compound & case & theory & d(W–C) for the bond broken by the reaction [Å] & Mayer bond order of the W–C bond broken in the reaction & d(H–P) for the bond broken by the reaction [Å] & Mayer bond order of the H–P bond broken in the reaction & tungsten–phosphorus distance for the bond that the reaction forms [Å] & Mayer bond order of the new W–P bond made by the reaction \\
\hline
the transition state of the gas-phase protolysis WH2Cp2 + PH3 → WH2(PH2)Cp + CpH & singlet path, step 2 of 2 & ωB97X-D3(BJ) & 2.20 & 1.78 & 2.40 & 0.07 & 2.52 & 1.02 \\